Simulation summary

With r2SCAN+rVV10, we obtain for SrGeTe3 (P2_1/c, monoclinic) a field gradient Vzz (Sr) of 2.96 ×10²¹ V/m², a field gradient's asymmetry (Sr) of 0.66, a quadrupole coupling size (Sr) of 21.8 MHz, a highest NQR line (Sr) of 3.51 MHz, a field gradient Vzz (Ge) of -6.44 ×10²¹ V/m² and a field gradient's asymmetry (Ge) of 0.55.
With r²SCAN, we obtain for La4Rh2In5 intermetallic (P2/m, monoclinic) a field gradient Vzz (Rh) of 14.7 ×10²¹ V/m² and a field gradient's asymmetry (Rh) of 0.87.
Calculations on NiCuZn5 intermetallic (P4/mmm, tetragonal) with r²SCAN yield a field gradient Vzz (Ni) of 1.32 ×10²¹ V/m², a field gradient's asymmetry (Ni) of 0.00, a quadrupole coupling size (Ni) of 5.16 MHz, a highest NQR line (Ni) of 2.58 MHz, a field gradient Vzz (Cu) of 1.13 ×10²¹ V/m² and a field gradient's asymmetry (Cu) of 0.00.
With r2SCAN+U, we obtain for MnInO3 (P63/mmc) a field gradient Vzz (Mn) of 6.34 ×10²¹ V/m², a field gradient's asymmetry (Mn) of 0.04, a quadrupole coupling size (Mn) of 50.6 MHz, a highest NQR line (Mn) of 15.2 MHz, a field gradient Vzz (In) of 10.2 ×10²¹ V/m² and a field gradient's asymmetry (In) of 0.06.
Calculations on Na3CoMn3S8 (sodium cobalt manganese sulfide) (R-3m, rhombohedral) with r²SCAN yield a field gradient Vzz (Na) of -0.79 ×10²¹ V/m², a field gradient's asymmetry (Na) of 0.32, a quadrupole coupling size (Na) of 1.99 MHz, a highest NQR line (Na) of 1.01 MHz, a field gradient Vzz (Co) of -0.47 ×10²¹ V/m² and a field gradient's asymmetry (Co) of 0.18.
Calculations on ZrNiRhPd (Pmmm) with r²SCAN yield a field gradient Vzz (Zr) of 0.78 ×10²¹ V/m², a field gradient's asymmetry (Zr) of 0.58, a quadrupole coupling size (Zr) of 3.34 MHz, a highest NQR line (Zr) of 0.947 MHz, a field gradient Vzz (Ni) of 1.32 ×10²¹ V/m² and a field gradient's asymmetry (Ni) of 0.73.
With r2SCAN+rVV10, we obtain for Li3AgBr4 (Pmn21) a field gradient Vzz (Ag) of 0.20 ×10²¹ V/m² and a field gradient's asymmetry (Ag) of 0.66.
Calculations on Co4NiAl5 (P4/mmm) with r²SCAN yield a field gradient Vzz (Ni) of -0.38 ×10²¹ V/m², a field gradient's asymmetry (Ni) of 0.19, a quadrupole coupling size (Ni) of 1.50 MHz and a highest NQR line (Ni) of 0.753 MHz.
Calculations on ordered ZnTe0.5Se0.5 (R3m, rhombohedral) with r2SCAN+rVV10 yield a field gradient Vzz (Te) of 6.36 ×10²¹ V/m², a field gradient's asymmetry (Te) of 0.00, a field gradient Vzz (Se) of -3.62 ×10²¹ V/m² and a field gradient's asymmetry (Se) of 0.00.
With r2SCAN+rVV10, we obtain for C13H19Cl2NO (P-1, triclinic) a field gradient Vzz (O) of -17.3 ×10²¹ V/m², a field gradient's asymmetry (O) of 0.28, a quadrupole coupling size (O) of 10.7 MHz, a highest NQR line (O) of 3.15 MHz, a field gradient Vzz (N) of 2.80 ×10²¹ V/m² and a field gradient's asymmetry (N) of 0.81.
With r²SCAN, we obtain for Hf6RhGa2 intermetallic (P-62m, hexagonal) a field gradient Vzz (Rh) of 19.6 ×10²¹ V/m², a field gradient's asymmetry (Rh) of 0.00, a field gradient Vzz (Ga) of 9.97 ×10²¹ V/m², a field gradient's asymmetry (Ga) of 0.00, a quadrupole coupling size (Ga) of 41.2 MHz and a highest NQR line (Ga) of 20.6 MHz.
Calculations on CuZn2SeO6 (C2/c, monoclinic) with r2SCAN+U yield a field gradient Vzz (Cu) of -19.9 ×10²¹ V/m², a field gradient's asymmetry (Cu) of 0.17, a quadrupole coupling size (Cu) of 106 MHz, a highest NQR line (Cu) of 53.3 MHz, a field gradient Vzz (Zn) of -3.58 ×10²¹ V/m² and a field gradient's asymmetry (Zn) of 0.64.